Calculated properties

Formula; Symmetry; Theory; Average nearest-neighbor distance at the 5-coordinate Si site [Å]
monoclinic CoIr2Si4; C2/m; r2SCAN; 2.417